Crystal, System, Theory, Remark, Result
acetylacetonate (acac) overlayer on the Al-terminated NiAl(100) surface, "1.49 nm² cell, acac: acetylacetonate", optB88-vdW//rev-vdW-DF2, "not checked against measurements; at best metastable in rev-vdW-DF2; a forced packing, past saturation", "coverage-dependent average formation energy per adsorbate, θ = 4.7 nm⁻², relative to CH4, H2O and H2 in the gas phase 3.25 eV"
an adlayer of acac on Al-terminated Ni2Al3(10-11), "1.93 nm² cell, acac: acetylacetonate", RPBE//rev-vdW-DF2, "not checked against measurements; at best metastable in rev-vdW-DF2; a forced packing, past saturation", "coverage-dependent average formation energy per adsorbate, θ = 4.1 nm⁻², relative to CH4, H2O and H2 in the gas phase 6.05 eV"
Ir(100) slab with a SiF adsorbate layer, 1.19 nm² cell, r2SCAN+rVV10//rev-vdW-DF2, -, "coverage-dependent average formation energy per adsorbate, θ = 11.8 nm⁻², relative to HF, SiH4 and H2 in the gas phase -3.72 eV"
OH adsorbed on Al/Ru-terminated RuAl(110), 1.01 nm² cell, optB88-vdW//rev-vdW-DF2, not checked against measurements, "ΔEf per adsorbate at 1.0 nm^-2 vs. H2O(g) and H2(g), mean -0.87 eV; ΔEf per adsorbate at 3.9 nm^-2 vs. H2O(g) and H2(g), mean -0.88 eV; ΔEf per adsorbate at 5.9 nm^-2 vs. H2O(g) and H2(g), mean -0.87 eV; ΔEf per adsorbate at 7.9 nm^-2 vs. H2O(g) and H2(g), mean -0.81 eV; ΔEf per adsorbate at 9.9 nm^-2 vs. H2O(g) and H2(g), mean -0.78 eV"
"η2-CuAl(001) (Al/Cu-terminated, axes b < c < a) with an Al(CH3) adlayer", 1.23 nm² cell, rev-vdW-DF2, not checked against measurements; lies above a mixture of thinner and denser layers in rev-vdW-DF2, "average formation energy per adsorbate with respect to solid Al, CH4 gas and H2 gas, 4.1 adsorbates/nm² 0.03 eV"
acac-covered Rh(100), "1.82 nm² cell, acac: acetylacetonate", RPBE//rev-vdW-DF2, not checked against measurements, "coverage-dependent average formation energy per adsorbate, θ = 0.6 nm⁻², relative to CH4, H2O and H2 in the gas phase 6.21 eV; coverage-dependent average formation energy per adsorbate, θ = 1.1 nm⁻², relative to CH4, H2O and H2 in the gas phase 6.18 eV; coverage-dependent average formation energy per adsorbate, θ = 1.7 nm⁻², relative to CH4, H2O and H2 in the gas phase 6.22 eV; coverage-dependent average formation energy per adsorbate, θ = 2.2 nm⁻², relative to CH4, H2O and H2 in the gas phase 6.45 eV; coverage-dependent average formation energy per adsorbate, θ = 2.8 nm⁻², relative to CH4, H2O and H2 in the gas phase 6.83 eV; coverage-dependent average formation energy per adsorbate, θ = 3.3 nm⁻², relative to CH4, H2O and H2 in the gas phase 7.00 eV"
an adlayer of acac on Al/Cu-terminated θ-CuAl2(101), "1.88 nm² cell, acac: acetylacetonate", rev-vdW-DF2, not checked against measurements; the surface itself rearranges, "coverage-dependent average formation energy per adsorbate, θ = 4.3 nm⁻², relative to CH4, H2O and H2 in the gas phase 4.17 eV"
CHC adlayer on Al-terminated D0₂₃ ZrAl3(110), 1.47 nm² cell, optB88-vdW//rev-vdW-DF2, not checked against measurements, "ΔEf per adsorbate at 0.7 nm^-2 vs. CH4(g) and H2(g), mean 3.01 eV; ΔEf per adsorbate at 2.7 nm^-2 vs. CH4(g) and H2(g), mean 2.87 eV; ΔEf per adsorbate at 4.1 nm^-2 vs. CH4(g) and H2(g), mean 2.87 eV"